DFT-LDA gives La2Ir3CuAl4 (P-4m2) (remark: doubtful: it includes the strain energy of another functional's geometry) a ΔEf of -0.71 eV per atom.

MACE-MPA-0 (machine-learned potential) gives ordered Mo0.5W0.5Pt3Ge4 (R3) a ΔEf of -0.21 eV per atom.

DFT-LDA gives ZrPt2SSe5 (Cm) (remark: doubtful: it includes the strain energy of another functional's geometry) a ΔEf of -0.69 eV per atom.

PET-OMat-S (machine-learned potential) predicts that In2Ga2Bi2AsSb (C2) has a ΔEf of -0.06 eV per atom.

PET-MAD-S 1.6 (machine-learned potential) predicts that HfTiCu (P4/nmm) has a ΔEf of -0.13 eV per atom.

optB86b-vdW gives Ta2CrRu (P4/mmm) a ΔEf of -0.29 eV per atom.

MS0 gives Cr2Te2BrI (Pmm2) (spins ferromagnetic) (remark: doubtful: it includes the strain energy of another functional's geometry) a ΔEf of -0.61 eV per atom.

DFT (PBEsol) gives AgAlS2 (R-3m) a ΔEf of -0.74 eV per atom.